Within PBE, Sc2ZrNi4Si4 (space group Immm, No. 71) is found to have an enthalpy of formation of -0.87 eV per atom. Within r2SCAN, TlBaBO3 (space group P-3m1) is found to have a theoretical density of 6.53 g/cm3, an E_hull (compound itself excluded from the hull) of -9 meV/atom and a cohesive energy of the solid of 5.56 eV per atom. Ba2SrCl6 (space group P-3m1) was studied in r2SCAN, where its r2SCAN-calculated ε_inf equals 2.81. Na2AgF6 (space group P4_2/mnm, No. 136) was studied in r2SCAN (remark: the magnetic order is undecided), where its maximum atomic magnetic moment μ_max equals 0.40 μB, its saturation magnetisation μ_0M_s equals 0.09 T and its lowest energy among non-FM spin configurations, referenced to FM equals 0.0 meV per magnetic atom. Mn15Ni8Si6 (space group Fm-3m) was studied in r2SCAN+rVV10, where its theoretical density equals 6.69 g/cm3, its E_hull (compound itself excluded from the hull) equals 103 meV/atom, its cohesive energy of the solid equals 4.45 eV per atom and its N(EF) equals 0.59 per eV per atom. La2GaGe2 (space group C2/c, No. 15) was studied in r2SCAN, where its theoretical density equals 6.67 g/cm3, its E_hull (compound itself excluded from the hull) equals 79 meV/atom, its cohesive energy of the solid equals 4.50 eV per atom and its N(EF) equals 0.54 per eV per atom. Ti2Ge3O10 (space group Pmn2_1, No. 31) was studied in r2SCAN, where its V/N equals 9.7 Å3/atom. CsCu3TiS4 (space group Pma2, No. 28) was studied in PBE, where its V/N equals 25.6 Å3/atom. Within r2SCAN with spin-orbit coupling, SbAs3S6 (space group P1, No. 1) is found to have a valence-band-edge valley splitting calculated with r²SCAN of 0.000 meV. RbCu4Se3 (space group P4/mmm, No. 123) was studied in r2SCAN, where its theoretical density equals 5.94 g/cm3, its E_hull (compound itself excluded from the hull) equals 12 meV/atom, its cohesive energy of the solid equals 3.44 eV per atom and its N(EF) equals 0.39 per eV per atom. LuNi2Si2 (space group I4/mmm, No. 139) was studied in r2SCAN, where its modulus of elasticity in shear equals 75 GPa and its modulus of elasticity equals 193 GPa. ZnWTe2Cl2 (space group P3m1, No. 156) was studied in r2SCAN+D4, where its net magnetic moment μ equals 0.00 μB/atom.